- ZrSiC2 [P63mc]: r²SCAN lattice parameter along the a axis 3.307 Å, c-axis lattice parameter 11.25 Å, mass density 4.466 g/cc, ⟨d<sub>NN</sub>⟩ 1.974 Å